First-principles data

- baddeleyite-type hafnium oxide, W substitutional on Hf adjacent to a La substitutional on Hf (WHf–LaHf), charge +2, spin 1/2, about C1 symmetry, nucleus: La with 7 O at 2.30 to 2.42 Å, part of the defect, 4.38 Å from the atom with the most spin: HSE06 (remark: the isotropic part lacks core polarization) principal ¹³⁹La hyperfine value (smallest in size) 76.6 MHz, principal ¹³⁹La hyperfine value (middle in size) 77.3 MHz, principal ¹³⁹La hyperfine value (largest in size) 184 MHz